First-principles data

compound & space group & case & functional & remark & result & measured \\
\hline
Ag5F3Br2 & C2/m & - & DFT (r2SCAN) & - & electron band mass 0.29 m₀ & - \\
(11-20) BeCd$_{3}$S$_{2}$Te$_{2}$ surface & #160 & 10.5 Å slab & DFT-PBEsol & - & CBM depth below vacuum 4.10 eV & - \\
B3 BeSe & - & substitutional I impurity at the Se site (ISe), 6.25% I-doped & DD-RSH-CAM & - & calculated largest energy gap near the Fermi level 3.088 eV; calculated E$_{gap}$ (HOMO-LUMO) 0.000 eV & undoped BeSe (F-43m): band gap = 4.0 eV \\
As$_{4}$MgRu$_{6}$ & #187 & neutral Mg-on-Ru antisite (MgRu) (4-fold site), periodic cell with 33 atoms & rev-vdW-DF2 & - & electronic DOS in a window of about ±0.4 eV centered on the Fermi energy 0.608 states/eV per atom & - \\
C$_{5}$Nb$_{2}$Ta$_{2}$Ti & #160 & substitutional vanadium impurity at the Nb site (site 2 of 2), 1 in every 8 substituted & DFT-PBEsol & - & electronic DOS in a window of about ±0.4 eV centered on the Fermi energy 0.339 states/eV per atom & - \\
Cs4Mg2Pb2As3P & Fmm2 & - & DFT-PBEsol & - & cell volume per atom 33.2 Å³ per atom & - \\
Ba$_{2}$SeTe & #166 & substitutional Sb impurity at the Te site (SbTe), 1 in every 7 substituted & hybrid DFT (HSE06) & - & calculated largest energy gap near the Fermi level 1.459 eV; calculated E$_{gap}$ (HOMO-LUMO) 0.000 eV; cell spin magnetic moment 1 μB; largest local magnetic moment (spin contribution) 0.608 μB & - \\
CuMnPt$_{3}$ & #63 & - & SevenNet-l3i5 (machine-learned potential) & not the ground state & cell volume per atom 14.1 Å³ per atom & - \\
C$_{5}$Hf$_{2}$Nb$_{2}$Ti & #160 & substitutional W impurity at the Ti site (WTi), 1 in every 4 substituted & vdW-DF2 & - & electronic DOS in a window of about ±0.4 eV centered on the Fermi energy 0.302 states/eV per atom & - \\
(110) Ni$_{3}$Ti$_{5}$ surface & #123 & 4.2 Å slab & DFT (LDA) & - & work function Φ 3.86 eV & - \\
Sb4S2SeTe3 & Cm & sheet, 2 layers & HSE06+D3(BJ) & - & calculated bandgap energy 0.36 eV & - \\
B$_{6}$MoV$_{2}$ & #191 & substitutional Mn impurity at the vanadium site ($\mathrm{Mn_{V}}$), 1 in every 6 substituted & DFT-PBEsol & - & electronic DOS in a window of about ±0.4 eV centered on the Fermi energy 0.430 states/eV per atom; spin polarization near E$_{F}$ 2.89 %; cell spin magnetic moment 2.24 μB; largest local magnetic moment (spin contribution) 2.105 μB & - \\
Zn2Cd4S5Se & P1 & - & SG4 & - & directionally averaged hole effective mass (harmonic mean) 0.292 m₀; mixing enthalpy with respect to C222 Zn$_{6}$S$_{5}$Se and C222 Cd$_{6}$S$_{5}$Se 6.655 meV per atom & - \\
(001) GeTi surface & #63 & 16.5 Å slab & DFT (r2SCAN) & - & surface energy σ 1.50 J/m^2 & - \\
(101) Ag$_{2}$Ca$_{3}$Zn surface & #123 & 6.9 Å slab & DFT (r2SCAN) & doubtful & electronic DOS in a window of about ±0.2 eV centered on the Fermi energy 0.663 states/eV per atom & - \\
N$_{3}$Sr$_{2}$Ta & #15 & substitutional Se impurity at the N site (SeN) (site 1 of 4), 1 in every 12 substituted & DFT-PBEsol & - & substitution energy E$_{sub}$ 1.82 eV & - \\